Computed values

Task: estimate the PBEsol result for GaAlNP [R3m].
Answer: elastic constant C44 51.07 GPa, Poisson's ratio (Hill average) 0.299, Vickers hardness (empirical estimate) 7.677 GPa, longitudinal speed of sound in a polycrystal 6.820 km/s, transverse speed of sound in a polycrystal 3.654 km/s and elastic Debye temperature 487.8 K

Q: What does MACE-MPA-0 (machine-learned potential) give for V4N2PAs [P-6m2]?
A: The elastic constant C44 is 124.4 GPa, the Poisson's ratio (Hill average) is 0.279, the longitudinal speed of sound in a polycrystal is 6.885 km/s, the transverse speed of sound in a polycrystal is 3.809 km/s and the elastic Debye temperature is 567.5 K.

Task: estimate the PBEsol result for TiZn<sub>2</sub> [P-62m].
Answer: elastic constant C44 101.7 GPa, Poisson's ratio (Hill average) 0.256, longitudinal speed of sound in a polycrystal 5.591 km/s, transverse speed of sound in a polycrystal 3.204 km/s and elastic Debye temperature 434.6 K

Task: estimate the MACE-MPA-0 (machine-learned potential) result for Ba<sub>2</sub>SrCd<sub>2</sub> [P-3m1].
Answer: elastic constant C44 11.33 GPa, Poisson's ratio (Hill average) 0.247, longitudinal speed of sound in a polycrystal 2.509 km/s, transverse speed of sound in a polycrystal 1.454 km/s and elastic Debye temperature 136.7 K

Task: estimate the PET-OMAD-S (machine-learned potential) result for SrMg<sub>2</sub>Bi<sub>2</sub> [P-3m1].
Answer: elastic constant C44 24.75 GPa, Poisson's ratio (Hill average) 0.255, longitudinal speed of sound in a polycrystal 3.374 km/s, transverse speed of sound in a polycrystal 1.936 km/s and elastic Debye temperature 203.2 K

Task: estimate the LDA+SOC result for Fr2NaInF6 [Fm-3m].
Answer: elastic constant C44 24.83 GPa, Poisson's ratio (Hill average) 0.295, longitudinal speed of sound in a polycrystal 3.367 km/s, transverse speed of sound in a polycrystal 1.816 km/s and elastic Debye temperature 235.1 K

Q: What does PET-OMAD-S (machine-learned potential) give for CsLiSe [P4/nmm]?
A: The elastic constant C44 is 13.54 GPa, the Poisson's ratio (Hill average) is 0.224, the longitudinal speed of sound in a polycrystal is 2.991 km/s, the transverse speed of sound in a polycrystal is 1.783 km/s and the elastic Debye temperature is 193.7 K.

Task: estimate the MACE-MPA-0 (machine-learned potential) result for LaAuSb [P6<sub>3</sub>mc].
Answer: elastic constant C44 28.22 GPa, Poisson's ratio (Hill average) 0.291, longitudinal speed of sound in a polycrystal 3.034 km/s, transverse speed of sound in a polycrystal 1.647 km/s and elastic Debye temperature 180.8 K

Task: estimate the SevenNet-l3i5 (machine-learned potential) result for Rb2NaLiS2 [P-4m2].
Answer: elastic constant C44 10.72 GPa, Poisson's ratio (Hill average) 0.280, longitudinal speed of sound in a polycrystal 3.768 km/s, transverse speed of sound in a polycrystal 2.084 km/s and elastic Debye temperature 231.9 K

Q: What does PET-MAD-S 1.6 (machine-learned potential) give for rubidium tetrachlorozincate (Rb<sub>2</sub>ZnCl<sub>4</sub>) [I4/mmm]?
A: The elastic constant C44 is 8.09 GPa, the Poisson's ratio (Hill average) is 0.289, the longitudinal speed of sound in a polycrystal is 3.491 km/s, the transverse speed of sound in a polycrystal is 1.902 km/s and the elastic Debye temperature is 207.3 K.

Task: estimate the PET-OMAD-S (machine-learned potential) result for CdHgZn3Se5 [R3m].
Answer: elastic constant C44 18.67 GPa, Poisson's ratio (Hill average) 0.336, longitudinal speed of sound in a polycrystal 3.718 km/s, transverse speed of sound in a polycrystal 1.849 km/s and elastic Debye temperature 212.0 K

Task: estimate the PET-OMAD-S (machine-learned potential) result for LaAgMgAl<sub>4</sub> [P4/mmm].
Answer: elastic constant C44 37.58 GPa, Poisson's ratio (Hill average) 0.261, longitudinal speed of sound in a polycrystal 5.133 km/s, transverse speed of sound in a polycrystal 2.920 km/s and elastic Debye temperature 352.5 K